First-principles data

PtNi3Ge2 [P4mm] by LDA -> formation energy -0.37 eV per atom
beryllium oxide (BeO) [P4_2/mnm], +1.2% equibiaxial strain in (001) by r2SCAN -> strain normal to the (001) plane -0.519 %
ordered BaHf0.75Zr0.25O3 [P4/mmm] by HSE06 -> theoretical smallest direct gap 5.047 eV
KNaSr2Br6 [R3] by MACE-MPA-0+D3(BJ) (machine-learned potential) -> elastic constant C44 8.26 GPa, Poisson's ratio (Hill average) 0.345, longitudinal speed of sound in a polycrystal 2.910 km/s, transverse speed of sound in a polycrystal 1.416 km/s, elastic Debye temperature 143.8 K
ordered Mg0.25Cd0.75Se0.25Te0.75 [P3m1], uniaxial [11-20] strain of -0.75% by PBEsol -> volume 32.3 Å³ per atom
ordered In0.375Ga0.625Se0.625S0.375 [P3m1], external pressure of 4 GPa by LAK -> theoretical smallest direct gap 1.732 eV
TaNbNi [Ima2] by HISS -> theoretical band gap 0.00 eV
ordered In0.4Al0.6As0.8Sb0.2 [Cm] by MACE-MPA-0 (machine-learned potential) -> volume 26.7 Å³ per atom
CaTaN2 [R-3m] by BEEF-vdW -> density of states within about 0.2 eV of the Fermi level 0.338 states/eV per atom, mean Fermi velocity 5.674 10⁵ m/s
GaAl5N5P [P3m1], +2% equibiaxial strain in (0001) by PBEsol -> density of states within about 0.4 eV of the Fermi level 0.068 states/eV per atom, mean in-plane stress, positive in tension 5.596 GPa
MgCo5 [P-62m] by PBEsol -> formation energy 0.14 eV per atom
AgCuZnGeS4 [I-4] by PBEsol -> elastic constant C13 67.08 GPa, elastic constant C33 102.8 GPa, elastic constant C44 38.24 GPa, Poisson's ratio (Hill average) 0.342, longitudinal speed of sound in a polycrystal 4.960 km/s, transverse speed of sound in a polycrystal 2.430 km/s